Computed values

[r2SCAN+rVV10] a-(HfO2)0.724(SiO2)0.195(Bi2O3)0.081 (remark: a learned potential made the glass): harmonic heat capacity (500 K) = 0.343 J/(g K), harmonic heat capacity (600 K) = 0.355 J/(g K)
[r2SCAN+rVV10] a-C86H14 (at.%, ρ = 2.292 g/cm³) (remark: a learned potential made the glass): harmonic heat capacity (500 K) = 1.36 J/(g K), harmonic heat capacity (600 K) = 1.55 J/(g K)
[r2SCAN+rVV10] a-Ge29Sb14Se57 (remark: a learned potential made the glass): harmonic heat capacity (500 K) = 0.295 J/(g K), harmonic heat capacity (600 K) = 0.296 J/(g K)
[r2SCAN+rVV10] amorphous Si59Zn23Y11Na7 oxide (remark: a learned potential made the glass): harmonic heat capacity (100 K) = 0.262 J/(g K), harmonic heat capacity (150 K) = 0.386 J/(g K), harmonic heat capacity (200 K) = 0.483 J/(g K), harmonic heat capacity (250 K) = 0.562 J/(g K), harmonic heat capacity (300 K) = 0.625 J/(g K), harmonic heat capacity (400 K) = 0.719 J/(g K)